Computed values

Formula & Case & Method & Remark & Result \\
\hline
a free-standing (111) film of 5 cation layers cut from non-polar orthorhombic (Pbcn) HfO2 & indexed on a 4.9 × 5.7 × 5.2 Å cell, with 4 H2O taken up on each face per 48 Å² cell & r2SCAN+rVV10 & the same calculation in HSE06 missed its lab check; some molecules are loosely bound and turn easily; sensitive to the arrangement of H; the k-mesh can miss a band edge & ionisation energy (from the bulk band edge, face with the higher vacuum level) 7.30 eV; ionisation energy (from the bulk band edge, face with the lower vacuum level) 6.88 eV \\
isolated slab with 5 metal-atom layers built from bulk ferroelectric Pca21 ZrO2 in the (111) orientation & c as the polar axis, uptake of 6 H2O per surface in a 46 Å² cell & r2SCAN+rVV10 & not checked against measurements; some molecules are loosely bound and turn easily; sensitive to the arrangement of H; the k-mesh can miss a band edge & ionisation energy (polarization's positive face) 4.48 eV; ionisation energy (polarization's negative face) 7.22 eV; electron affinity (polarization's positive face) 1.22 eV; electron affinity (polarization's negative face) 3.97 eV; calculated band gap (counting any surface states) 3.2 eV \\